Simulation summary

LAK on r²SCAN geometries run on amorphous phase of In-Ga-Zn-O with 1:4:1 cation stoichiometry, metal atom (of those within 4 Å) whose 1s level changes most at an O vacancy (charge +2) (remark: such values missed their lab check; a learned potential made the glass; most sites include a lasting rearrangement of the glass) finished: highest gallium-71 quadrupolar coupling magnitude C_Q across 21 sites where the atom is gallium = 62.4 MHz, std. dev. (1σ) of abs(C_Q) for ⁷¹Ga over 21 sites where the atom is Ga = 14.2 MHz, mean ⁷¹Ga NQCC magnitude C_Q, averaged over the 16 sites bonded to 4 O = 24.6 MHz, mean ⁷¹Ga NQCC magnitude C_Q, averaged over the 4 sites bonded to 5 O = 15.9 MHz
PBEsol on r²SCAN geometries run on AlOs [Pm-3m], tungsten diffusing by the vacancy mechanism, W substituting for Os together with an Os vacancy as the initial state, whose lowest-energy solute-vacancy complex places W on an Al site (remark: not checked against measurements; may not be converged with the cell's size; the host rearranges differently round the pair and the lone vacancy) finished: binding energy of the solute–vacancy pair (positive values mean binding) = 0.84 eV
GGA-PBEsol run on α-cristobalite SiO2(101) with 4.9 single silanols per nm², band of the bend of CH bonded to two C and O (2 modes per cell) at the reacting site after the step O-HfCl3* + iPrOH → O-HfCl2(OiPr)* + HCl (earlier: HfCl4 binds at O-H and loses Cl as HCl), 1.6 nm² cell (remark: not checked against measurements; another conformer than in r2SCAN+rVV10; the product may have lower forms; rough, from few k-points) finished: IIR per cell (in-plane, x + y) = 9.3 km/mol
ωB97M-V/SMD//B3LYP-D4 run on Y–O bond cleavage by HF in the yttrium silicate cluster model Y(OH)2(H2O)-OSi(OH)3 in aqueous solution, 3 extra explicit H2O, [etchant] = 1 M, incoming ligand coordinates to the metal first (remark: this method missed its lab check; the metal has fewer neighbors than in many solids, so may react far more easily than its film; the metal may hold too few waters; ωB97M-V's barriers on metals are below measured ones; forms with a further bridge, which can be much lower, were left out) finished: ΔG‡ component at 25 °C from the electronic energy in vacuum = 28.4 kJ/mol, solvation contribution to the Gibbs free energy of activation (implicit solvent, 25 °C) = 7.8 kJ/mol, ΔZPE term of the free-energy barrier ΔG‡ at 25 °C = -3.4 kJ/mol, finite-temperature enthalpy correction to the Gibbs free energy barrier (without ZPVE) at 25 °C = -3.2 kJ/mol, entropy term (-TΔS) of the free energy barrier at 25 °C = 6.5 kJ/mol
PBEsol on HSE06 geometries run on zincblende GaP [F-43m], pair made of a gallium monovacancy and phosphorus-site sulfur (VGa–SP), charge 0, spin 1, about C3v symmetry, nucleus: Ga with 4 P at 2.36 to 2.37 Å, 4.63 Å from the atom with the most spin, mean of 3 alike (remark: the isotropic part lacks core polarization) finished: ⁶⁹Ga isotropic hyperfine coupling = -4.57 MHz, b(⁶⁹Ga) (axial hf term, A∥ = a + 2b) = -0.12 MHz
ωB97M-V/SMD//B3LYP-D4 run on H3O⁺-assisted hydrolysis of SiH(OH)2–GeH3 (a cluster mimicking SiGe) at the Si–Ge bond in water, 3 additional explicit water molecules, 1 M etchant, direct pathway without adduct formation (remark: this method missed its lab check; the change with temperature is unreliable; probably too high, as the hydronium must stay beside the bond; ωB97M-V's barriers for Ge and SiGe are far above those from measured etch rates) finished: Gibbs free energy of activation ΔG‡ at 80 °C for the greatest climb from the reactants or any previously reached minimum = 132.6 kJ/mol, log10 k (Eyring, per bond, k in s⁻¹, 80 °C, 1 M etchant) = -6.8, Gibbs free energy of activation ΔG‡ at 160 °C for the greatest climb from the reactants or any previously reached minimum = 149.0 kJ/mol, log10 k (Eyring, per bond, k in s⁻¹, 160 °C, 1 M etchant) = -5.0
ωB97X-D3(BJ) run on pre-reaction complex of the gas-phase protolysis Nb(CH3O)F4 + CH3OH → Nb(CH3O)2F3 + HF, multiplicity: singlet finished: Nb–F distance (bond broken in the reaction) = 1.90 Å, Mayer bond order for the niobium–fluorine bond that undergoes cleavage in the reaction = 0.84, H–O distance (bond broken in the reaction) = 0.97 Å, Mayer bond order for the hydrogen–oxygen bond that undergoes cleavage in the reaction = 0.93, separation of the niobium and oxygen atoms between which the reaction forms a bond = 2.28 Å, niobium-oxygen bond order from Mayer analysis for the bond that the reaction forms = 0.32
PBEsol ΔSCF on r²SCAN+rVV10 geometries run on hydroxyl-covered (0001) face of alpha-Al2O3 bearing 15.3 bridged OH groups per square nanometre, surface O atom (bonded to 2 Al, and to Ga of the adsorbate; level with the adsorbate-free surface's top heavy atom; one of 2 alike) beside the adsorbed product of the step O-H* + O-GaMe2* → (O)2GaMe* + CH4 (earlier: GaMe3 binds at O-H and loses Me as CH4), surface coverage 0.73 nm⁻² (remark: its lab check passed, but had no case like this; the product may have lower forms) finished: binding energy Eb of the oxygen 1s level with respect to the vacuum level of the surface without adsorbates (calibrated to one measured line) = 534.15 eV, O 1s relative binding energy (substrate line set to zero) = -0.19 eV
r²SCAN+rVV10 run on shorted FeCAP made of (001)-oriented Pca21 ZrO2 and Au(111) electrodes, single-domain film of 8 cation layers, sharp interfaces, fcc Au electrodes strained to the film lattice, P relative to cubic fluorite (remark: not checked against measurements) finished: algebraically smaller principal strain of the electrode made commensurate with the film (compression negative) = 4.4 %, higher principal epitaxial strain of the electrode on the film (tensile positive) = 4.6 %
HSE06 on r²SCAN geometries run on amorphous phase of In-Ga-Zn-O with 1:1:4 cation stoichiometry, Zn atom (bonded to 4 O at 1.87 to 2.11 Å), melt-quench model no. 5, without defects (remark: such values missed their lab check; a learned potential made the glass) finished: ⁶⁷Zn NQCC (C_Q) = -31.0 MHz
r²SCAN run on Ti diffusion along the Σ7 (21-30)[0001] symmetric tilt grain boundary in hcp Ru (remark: this method missed its lab check) finished: migration energy of the Ti–vacancy pair on Ru sites along [0001] = 1.83 eV, migration energy of the Ti–vacancy pair on Ru sites along [4-510] = 2.45 eV
PBEsol on HSE06 geometries run on wurtzite AlN, pair made of aluminum-site zirconium and aluminum-site titanium (ZrAl–TiAl), charge -1, spin 1/2, about Cs symmetry, nucleus: Zr with 5 N at 2.09 to 2.59 Å, part of the defect and with the most spin (remark: hardly checked against measurements for such a metal; the ground state is unsure; the orbital term is left out, and may be large; the isotropic part lacks core polarization) finished: anisotropic component (A∥ − A_iso)/2 of the ⁹¹Zr hyperfine tensor = 7.91 MHz
transition-state theory on r²SCAN+rVV10 run on hydrogenated amorphous silicon carbide (SiC:H) with 42% H (modelled as Si40C44H60), reaction Si-H + HBr → Si-Br + H2 of one molecule with one Si-H bond, at one 1.48 Å bond picked as typical, with the attacked Si bonded to 1 H and 3 C, and the leaving H to 1 Si (remark: not checked against measurements; the glass is a bond-switching model; may be several orders of magnitude too high; no tunnelling or back reaction) finished: log₁₀ k (k in s⁻¹, from the reactant complex, 25 °C) = -7.7, log10 per-bond rate (s⁻¹, equilibrated with 1 bar of gas, 25 °C) = -25.0
r²SCAN + transition-state theory with a kT/h prefactor run on SiO2/Si(001), Si dangling bond (backed by three Si, a centre of the Pb family) near the interface, 0.9 Å into the Si from interface 1, total charge -1, reaction: Si-H + H in a bond of the channel → bare Si + H2 (remark: one path at one site in one model; the bonds that change differ from those named; the reactants have a lower arrangement; the same calculation in HSE06 missed its lab check) finished: log10 of the zero-point-energy-corrected forward reaction frequency in Hz (s⁻¹) at 125 °C = 9.9, log10 of the zero-point-energy-corrected forward reaction frequency in Hz (s⁻¹) at 400 °C = 11.4
B3LYP-D4/C-PCM run on aqueous In(OH)2(H2O)-AsH2 + HF reaction (In–As cleavage, InAs cluster model), 1 additional explicit water molecule(s), 1 M etchant, pathway starting with coordination of the new group to the metal (remark: this method missed its lab check; the metal has fewer neighbors than in many solids, so may react far more easily than its film; the metal may hold too few waters; ωB97M-V's barriers on metals are below measured ones) finished: rise in G at 25 °C evaluated between the same two points as the ωB97M-V barrier = 97.8 kJ/mol
r²SCAN+rVV10 run on (0001)-oriented β-Si3N4 covered by NH2 and NH species at respective areal densities of 6.0 and 6.0 per nm², etch step (*N)2(*NH)Si(CF3) + HF(g) → (*N)2(*NH)SiF + CHF3(g) (HF replacing CF3), 1.50 nm² supercell finished: position of the slab's highest occupied electronic level after the step and loss of any gaseous product (vacuum level set to zero) = -4.42 eV, lowest unoccupied energy level of the slab relative to vacuum after the reaction step and removal of any gaseous product = -0.57 eV, outward surface dipole change per cell from before to after the step, with any gas-phase product removed = 0.17 e Å